Calculations on the reaction AsH2C(CH3)3(g) → AsHC(CH3)3* + H* (dissociative adsorption; AsHC(CH3)3 goes to the Al atom and H to the As atom) at two bonded surface atoms (bare Al and bare As) on clean AlAs (110) (lateral cell area of 1.36 nm²) with rev-vdW-DF2//r2SCAN+rVV10 (remark: r2SCAN+rVV10 missed its lab check on barriers) yield a forward reaction barrier from the adsorbed state of 1.15 eV, a saddle-point energy relative to the separated reactants of 0.15 eV and a reverse activation energy of 0.87 eV. Calculations on a freestanding (001)-oriented monoclinic ZrO2 (P21/c) thin film with a thickness of 6 cation layers (HF coverage of 1 per 27 Å² on each side) with r2SCAN on r2SCAN+rVV10 geometries (remark: not checked against measurements) yield a γ_surf (mean of both faces, relative to the crystal and free HF at 0 K) of 0.1 J m-2, an E − E_ref (ref.: bulk monoclinic P21/c with isolated HF at 0 K) of 29.2 meV per cation and an integral adsorption energy per HF, starting from the uncovered film (negative for exothermic uptake) of -2.471 eV. With PBEsol on rescaled r2SCAN geometries, we obtain for an unsupported Ø 1.24 nm nanowire with [111] axial orientation, made of Nb [#229] (19 atoms per unit cell) (remark: this method missed its lab check on elements' work functions) a work function Φ of 4.17 eV. Calculations on the aqueous cleavage of the Si-C bond of Si(OSiH3)(OH)2-CH3 (a cluster model of a low-k organosilicate) by acid hydrolysis with H3O⁺ (3 further explicit waters, etchant at 1 mol/L, dissociative path) with LC-ωPBE-D3(BJ)/SMD//B3LYP-D4 (remark: this method missed its lab check; no saddle was found, so a constrained structure stands in for it; in ωB97M-V/SMD it lies below a neighboring minimum, so is no barrier from that side; probably too high, as the hydronium must stay beside the bond) yield a free energy of the second transition state (Si–O bond formation and hydrogen transfer) with respect to the isolated reactants at 25 °C of 164.0 kJ/mol. With HSE06 on r2SCAN geometries, we obtain for an O atom (neighbours Ga at 1.94 Å (which has 5 O), In at 2.10 Å (4 O), In at 2.24 Å (6 O), In at 2.27 Å (6 O); 3.38 Å from the defect) at an O vacancy (charge +1; the missing O was bonded to 1 In and 2 Ga; nearest metals Ga at 1.7 Å, In at 1.9 Å, Ga at 2.5 Å, Ga at 3.3 Å and In at 3.4 Å) in indium gallium oxide (amorphous, 1 In per 1 Ga) (remark: not checked against measurements; a learned potential made the glass; this form is never the stable one in HSE06) a ¹⁷O a_iso of -22.5 MHz, a smallest-magnitude principal value of the ¹⁷O hyperfine tensor of -13.3 MHz, a ¹⁷O hyperfine coupling Ayy (intermediate-magnitude principal value) of -13.4 MHz and a ¹⁷O hyperfine tensor eigenvalue of greatest magnitude of -40.7 MHz. Calculations on the reaction Si-Si + NH3 → Si-NH2 + H-Si of one molecule with one Si-Si bond in hydrogenated amorphous silicon carbide (a-SiC:H, 42 at.% H, Si40C44H60 cell) (at one 2.39 Å bond picked for a low product, with the attacked Si bonded to 1 H, 2 C and 1 Si, and the leaving Si to 2 C and 2 Si at angles of 95°, 115° and 130° to the bond) with r2SCAN+rVV10 (remark: the glass is a bond-switching model; other bonds change too) yield a ZPE(pre-reaction complex) − ZPE(free molecule) − ZPE(empty glass) of 0.12 eV and a zero-point energy (ZPE) contribution to the transition state energy, referenced to the isolated molecule and the empty glass of -0.04 eV. Calculations on interstitial H in amorphous InGaZnO4 (cooled at 3 K/ps) (168-atom sample no. 4, Fermi level at the conduction band minimum, against ½H2) with HISS (remark: a learned potential made the glass; the activation energy is too high, to judge by measurements) yield an E_f + Em (lowest formation energy, long-range migration barrier), q = +1 of 0.79 eV. Calculations on an isolated neutral Ru–In atom pair (for the lowest-energy unrestricted determinant found) with scalar-relativistic r2SCAN yield a net number of unpaired spins at a separation of 2.4 Å of 3. Calculations on the gas-phase reaction TeH(OMe) → Te + MeOH with ωB97M(2)//PBE0-D3(BJ) (remark: not checked against measurements; spin-orbit coupling is treated only roughly) yield an enthalpy change of the reaction at 298 K of 46.7 kJ/mol. With ωB97M-V//ωB97X-D3(BJ), we obtain for gaseous B2H6 (name: diborane) (remark: the ion is at best metastable) a B 2p contribution to the orbital occupied by the extra electron in the rearranged anion of 80 %, a H 1s contribution to the orbital occupied by the extra electron in the rearranged anion of 14 %, a contribution from outside the free atoms' occupied shells to the added electron's orbital in the rearranged anion of 5 % and an rms radius of the added electron's orbital after rearrangement of the anion of 1.7 angstrom. With a collision-limit estimate on ωB97M(2)//PBE0-D3(BJ), we obtain for the gas-phase reaction CrO2(OiPr)2 → CrO2(OiPr) + OiPr (remark: not checked against measurements) an upper-limit estimate of log10(k∞ / s⁻¹) at T = 200 °C of -18.6, an upper-limit estimate of log10(k∞ / s⁻¹) at T = 300 °C of -11.6 and an upper-limit estimate of log10(k∞ / s⁻¹) at T = 400 °C of -6.8. With RPBE//rev-vdW-DF2, we obtain for the reaction Ru(CO)* → Ru* + CO* on Ru/Si-terminated CsCl-type RuSi(110) (remark: this method puts whole depositions too far uphill) an energy change of the surface reaction, each species adsorbed on its own of 0.28 eV. With harmonic transition-state theory on optB88-vdW//rev-vdW-DF2, we obtain for Mo(NH3)(CO)2* decomposition to Mo(NH2)(CO)2* + H* over Mo/N-terminated β-Mo2N(001) (remark: the same calculation in rev-vdW-DF2 missed its lab check on barriers; the surface itself rearranges) a log₁₀ of the forward rate constant kf (s⁻¹) at 200 °C of 1.5, a log₁₀ of the forward rate constant kf (s⁻¹) at 300 °C of 3.2, a log₁₀ of the forward rate constant kf (s⁻¹) at 400 °C of 4.4 and a lg(k_rev/s⁻¹) at 300 °C, site-normalised, unit coverages of -1.9. Calculations on the dissociative attachment of a free electron to VOF (gas phase, products VO⁻ and F) with ωB97M-V//ωB97X-D3(BJ) (remark: not checked against measurements) yield a thermodynamic threshold energy at 0 K of 4.64 eV. With HSE06 + one-dimensional multiphonon theory, we obtain for interstitial carbon (C_i) in monoclinic HfO2 [#14] (net magnetization 1 μB (q = +3), 0 μB (q = +2), metastable geometry for q = +2) (remark: one charge is never the lowest (negative U); the host also self-traps holes; the repulsion is overstated; depends on where the coupling is taken; such values missed their lab check badly, and real capture can be far faster) a direct nonradiative multiphonon hole capture cross section at T = 300 K, initial charge state +2 of 4e-20 cm², a direct nonradiative multiphonon hole capture cross section at T = 150 K, initial charge state +2 of 8.4e-22 cm², a direct nonradiative multiphonon hole capture cross section at T = 450 K, initial charge state +2 of 2.5e-19 cm², a Cp (300 K, direct multiphonon capture, defect charge q = +2 before capture) of 2.6e-13 cm³/s and an activation energy of the hole capture cross section near 300 K for charge state +2 of 0.13 eV. Calculations on aqueous-phase silicon–nitrogen bond scission by HF in silicon oxynitride modeled as the Si(OSiH3)3-NHSiH3 cluster (extra explicit waters: 3, etchant: 1 M, mechanism: associative, path: alternative to the lowest found) with PBE0-D3(BJ)/SMD//B3LYP-D4 (remark: this method missed its lab check; ωB97M-V's Si-N barriers are far below those from measured etch rates) yield an overall free-energy barrier ΔG‡ (25 °C, largest climb from the reactants or any earlier minimum) of 68.0 kJ/mol. Calculations on CHNH2 adsorbed on the N/Ti-terminated TiN(100) surface with optB88-vdW//rev-vdW-DF2 (remark: the same calculation in rev-vdW-DF2 missed its lab check) yield a formation energy E_f with respect to gaseous CH4, NH3 and H2 of 1.79 eV. Calculations on one impact of a neutral 35 eV Ar atom on Cl-passivated 2×1 Si(100) surface with each dimer atom capped by a single Cl (incident along the normal, aimed at a point 0.1 Å from the highest atom, which is Cl, on a line that passes 0.10 Å from Cl 1.9 Å above the top and 0.67 Å from Si at the top, slab at 0 K, depths below the host's highest atom, negative above it) with r2SCAN molecular dynamics (remark: one trajectory, not a mean) yield a potential energy gained by the system at time 522.4 fs of 16.51 eV. Calculations on monoclinic (P21/c) HfO2 with Al on 6.25% of the cation sites and compensating vacancies on 1.56% of the O sites (clamped to the polar phase's (001) plane at +2% biaxial strain, in its own lowest orientation, one quasi-random Hf30Al2O63 cell) with HSE06 on r2SCAN+rVV10 geometries (remark: not checked against measurements) yield a calculated energy band gap (counting any defect levels) of 5.7 eV. Calculations on Al(CH3CH(CH2)CH3)(Cp)* → Al(Cp)* + CH3CH(CH2)CH3* on Al/Ir-terminated IrAl(110) with rev-vdW-DF2 (remark: this method missed its lab check; no saddle, as the path falls straight to the products) yield a proposed-path barrier height above the adsorbed initial state of 1.26 eV. With scalar-relativistic LDA, we obtain for an isolated neutral Br–Ba atom pair (lowest state found, E(AB) − E(A) − E(B)) (remark: not checked against measurements) an interatomic potential energy U(r) at r = 0.7 Å of 944.9 eV, an interatomic potential energy U(r) at r = 0.8 Å of 572.1 eV, an interatomic potential energy U(r) at r = 0.9 Å of 362.7 eV, an interatomic potential energy U(r) at r = 1 Å of 240.6 eV, an interatomic potential energy U(r) at r = 1.1 Å of 164.3 eV and an interatomic potential energy U(r) at r = 1.2 Å of 113.2 eV. With transition-state theory on ωB97M-V//r2SCAN+rVV10, we obtain for the reaction [CH3O3S]* + HfCl4 → Cl* + [CH3O3S]HfCl3 at a full inhibitor layer of methanesulfonic acid (bound by MeSO3H + OH* → CH3SO3* + H2O; 3.4 per nm²), less one molecule per cell, on amorphous SiO2 surface with an OH density of 4.1 nm⁻² (1.45 nm² periodic slab, gas held at 10 Pa) (remark: not checked against measurements; an unconfirmed saddle; one patch of a glass that a learned potential made; the separated products may be too high; the slab has a lower form; with estimated vibrations) a log10(net TOF / s⁻¹) at 150 °C, without competing reactions of -0.6, a log10(net TOF / s⁻¹) at 250 °C, without competing reactions of 1.8 and a log10(net TOF / s⁻¹) at 350 °C, without competing reactions of 1.5. With DFT-LDA, we obtain for Ruddlesden-Popper-type Sr5Ti4O13 ((001) film at -3% biaxial strain, space group Ccce, the ideal Ruddlesden-Popper cell's axes a ≤ b) (remark: the same calculation in r2SCAN+rVV10 missed its lab check; r2SCAN+rVV10 missed a lab check of how strain shifts anatase's soft mode) a soft TO mode frequency for E ∥ a of 168 cm^-1, a b-axis soft-mode frequency of 168 cm^-1, an ω_soft (E ∥ c) of 111 cm^-1, a soft-mode share of the a-axis lattice permittivity of 0.12, a soft-mode fraction of the ionic dielectric constant along b of 0.12 and a relative contribution of the soft mode to the lattice dielectric constant along c of 0.22. Calculations on F-43m SiGe containing 2.2×10²⁰ cm⁻³ of Ga_Ge defects (0.926% of Ge sites) (ordered alloy, periodically repeated neutral dopants, lattice constants fixed at the undoped r2SCAN values, no SOC) with LAK on r2SCAN geometries (remark: not checked against measurements) yield an rms hole–defect scattering matrix element of the dopant multiplied by supercell volume Ω, for q = 0.38 Å⁻¹ at 0.14 eV from the valence band maximum of 95 eV Å³. Calculations on gaseous GaCl3(PH3)⁻ (doublet, in loosely held pieces, anion of: trichloro(phosphine)gallium) with ωB97X-D3(BJ) yield a net atomic charge of gallium in the Hirshfeld scheme of 0.15 e, a per-atom Cl Hirshfeld charge of -0.36 e, a net Hirshfeld spin population at the Ga site of 0.69 and an integrated spin density on each Cl atom (Hirshfeld partitioning) of 0.10. Calculations on the H-transfer step from adsorbed C2H5 to the Ru(10-11) surface, C2H5* → CH3CH* + H* with optB88-vdW//rev-vdW-DF2 (remark: the same calculation in rev-vdW-DF2 missed its lab check) yield a barrier height from the adsorbed reactant to the transition state of 0.32 eV. Calculations on CH3NC(CH3)NC* + O* → CH2NC(CH3)NC* + OH* on Rh(111) with non-spin-polarized r2SCAN+rVV10//rev-vdW-DF2 (remark: the same calculation in rev-vdW-DF2 missed its lab check; these minima needn't be the lowest) yield a forward energy barrier measured from the nearest reactant-side minimum along the reaction path of 1.318 eV and an intrinsic reverse barrier from the local minimum adjoining the transition state on the product side of 1.277 eV. Calculations on outward diffusion of H at the Al(111) surface (2.0 H atoms/nm², from its most stable site 2.15 to 4.3 Å deep to that up to 2.15 Å deep, no tunneling) with BEEF-vdW + harmonic transition-state theory on rescaled rev-vdW-DF2 geometries and vibrations yield a base-10 logarithm of the rate constant in s⁻¹ at 200 °C of 9.7, a base-10 logarithm of the rate constant in s⁻¹ at 300 °C of 10.3 and a base-10 logarithm of the rate constant in s⁻¹ at 400 °C of 10.8. With HSE06 hybrid DFT, we obtain for zinc-vacancy-assisted migration of zinc-site sodium in ZnO (path: the lowest for long-range travel within one plane, charge -3) (remark: the pair may not be bound; not checked against measurements) a migration energy of 1.29 eV. Calculations on w-GaN:In with In at 33.3% of cation sites ((0001) film, equibiaxial strain -3%, one SQS realization (Ga32In16N48), lowest unconstrained path found for polarization switching in 48 f.u.) with r2SCAN+rVV10 yield a cell volume per cation at the saddle point of 24.97 Å3, a c/a ratio at the transition state of 1.765 and a calculated energy band gap (at the transition state) of 1.3 eV. With PBE0-D3(BJ)/SMD//B3LYP-D4, we obtain for the aqueous cleavage of the Sn-O bond of Sn(CH3)(OH)2-OSn(OH)2CH3 (a cluster model of a tin-oxo resist) by acid hydrolysis with H3O⁺ (3 further explicit waters, etchant at 1 mol/L, hydrolysis) (remark: this method missed its lab check; the change with temperature is unreliable; rough, as its top isn't a saddle; the metal has fewer neighbors than in many solids, so may react far more easily than its film; the metal may hold too few waters; ωB97M-V's barriers on metals are below measured ones; forms with a further bridge, which can be much lower, were left out) a log₁₀(k_TST/s⁻¹) per bond (80 °C, [etchant] = 1 M) of 10.7 and a log₁₀(k_TST/s⁻¹) per bond (160 °C, [etchant] = 1 M) of 11.1. With DLPNO-CCSD(T)/CBS//B3LYP-D4 plus ωB97M-V/SMD solvation, we obtain for HF-mediated Si–N bond cleavage in the Si(NH2)(OH)2-NHSiH3 cluster model of SiN_x in water (1 M etchant, 3 more waters treated explicitly, associative channel) (remark: this method missed its lab check; the change with temperature is unreliable; probably overstates the barrier, as another protonated group would leave first; ωB97M-V's Si-N barriers are far below those from measured etch rates) a log₁₀(k_TST/s⁻¹) per bond (80 °C, [etchant] = 1 M) of 2.5.